First-principles data

When a 2D form of trigonal HfTe₂ (hafnium ditelluride) (space group P3̄m1) (3 ML) is calculated with DFT (LDA), the work function is 5.05 eV.

We ran MACE-MPA-0 (machine-learned potential) on neutral In on the Ga site (In(Ga)) (site 1 of 2) in rhombohedral gallium aluminum indium oxide (Ga₂AlInO₆) (space group R3) (40-atom supercell, elemental reference states) and found that its formation energy is 1.28 eV.